First-principles data

Crystal  Space group  System  Theory  Remark  Result
intergranular self-diffusion of ruthenium along the (10-13)[1-210] symmetrical tilt boundary in its hcp phase  -  -  DFT (r2SCAN)  this method missed its lab check  E_vf of Ru 1.98 eV; E_f(Ru_i) 4.39 eV
monoclinic Ga2O3  -  defect pair of Zn at the Ga position and Zn at the Ga position, charge -1, spin 1/2, on the Ga site with 4 O at a mean 1.84 Å and the Ga site with 4 O at a mean 1.84 Å, about Cs symmetry, nucleus: Ga with 6 O at 1.93 to 2.08 Å, 1.97 Å from the atom with the most spin  PBEsol on HSE06 geometries  -  ⁶⁹Ga quadrupole coupling constant 12.3 MHz; site spin magnetisation (Voronoi-cell integration) -0.004 electrons
wet-etch step in which aqueous F⁻ breaks the Hf-O bond of the HfO2 cluster model HfF3-OHf(OH)3  -  3 extra explicit H2O, [etchant] = 1 M, incoming ligand coordinates to the metal first  r²SCAN-D4/SMD//B3LYP-D4  this method missed its lab check; includes the metal's uptake of water; the metal may hold too few waters; forms with a further bridge, which can be much lower, were left out  ΔG of the reactant complex vs. separated reactants (25 °C) -98.1 kJ/mol; Gibbs free energy of the first transition state (Hf-F bond formation) relative to the separated reactants at 25 °C -74.5 kJ/mol; free energy at 25 °C of the intermediate with the bond unbroken and a new non-aqua ligand on the metal centre, relative to the isolated reactants -160.1 kJ/mol; Gibbs energy of the Hf–O cleavage transition state (TS2) at 25 °C measured from the reactants at infinite separation -92.7 kJ/mol; ΔG of the product complex vs. separated reactants (25 °C) -121.3 kJ/mol
GaAs(110) surface carrying 8.9 adsorbed hydrogen atoms per nm², with no adsorbates beforehand  -  removal of one surface atom as GaH(g), 1.35 nm² slab cell  r²SCAN+rVV10  not checked against measurements; an upper bound  removal energy of the most easily removed site found, with surface species providing any ligands 4.55 eV
splitting of SiCl2OCH(CH3)2* into CH3CH(CH3)O* + SiCl2* on the mixed silicon/titanium-terminated Ti5Si3(0001) surface  -  -  r²SCAN+rVV10//rev-vdW-DF2  the same calculation in rev-vdW-DF2 missed its lab check; run without spin, with rev-vdW-DF2's change with spin added; the program warned about an electronic state; the barrier may be too low, as DFT didn't follow the whole path  E_TS − E_IS, with the adsorbed reactant as initial state 1.13 eV
amorphous In-Zn oxide (In:Zn = 2:1)  -  O atom (bonded to 1 In and 3 Zn; 3.51 Å from the defect) at interstitial H (charge +1; as a hydroxyl; nearest metals Zn at 2.4 Å, In at 2.5 Å, Zn at 2.5 Å, In at 2.9 Å and Zn at 3.1 Å)  DFT (r2SCAN)  such values missed their lab check; a learned potential made the glass; the sign means little, as η is near 1  ¹⁷O quadrupolar coupling constant C_Q 1.71 MHz; η_Q 0.91
sapphire (Al2O3)  -  C at the O position, spin-polarized, total moment 0 μB at charge state +2 and 1 μB at charge state +1  HISS + one-dimensional multiphonon theory with HSE06 coupling  it has rearranged away from the named sites; a lower electronic state was found; one charge is never the lowest (negative U); the carrier changes its orbital on the way; depends on where the coupling is taken; such values missed their lab check badly, and real capture can be far faster  σ_p(T = 300 K) for direct multiphonon capture of a hole at a defect of charge +1 3.9e-22 cm²
ZnInGaO4  R3m, No. 160  Se at the O position, 1×10^20 uncharged defects per cm³ at oxygen positions with 1 Ga and 3 Zn in the first shell, ordered lattice  HSE06 (partly with r²SCAN force constants) + T-matrix and Boltzmann transport  the same calculation in r2SCAN missed its lab check; the real, disordered material conducts heat much less well  avg. phonon-defect relaxation rate 1/τ_def (f = 1.5 THz) 3.6 ns⁻¹